Calculated properties

- triclinic Cu2WO4 in P-1: DFT-r2SCAN average QTAIM atomic volume of Cu 13.7 Å³, average QTAIM atomic volume of W 9.3 Å³, average QTAIM atomic volume of O 12.7 Å³
- orthorhombic Fr2SiSb2 in Ibam: r2SCAN+rVV10 average QTAIM atomic volume of Fr 48.4 Å³, average QTAIM atomic volume of Si 20.4 Å³, average QTAIM atomic volume of Sb 50.3 Å³
- C28H24Co2N6O12 in P-1: r2SCAN+rVV10 average QTAIM atomic volume of N 12.9 Å³, average QTAIM atomic volume of H 4.5 Å³, average QTAIM atomic volume of Co 10.9 Å³, average QTAIM atomic volume of C 8.9 Å³, average QTAIM atomic volume of O 16.9 Å³
- trigonal RbHgRhCl6 in P312: r2SCAN+rVV10 average QTAIM atomic volume of Rb 28.5 Å³, average QTAIM atomic volume of Hg 20.4 Å³, average QTAIM atomic volume of Rh 13.1 Å³, average QTAIM atomic volume of Cl 30.2 Å³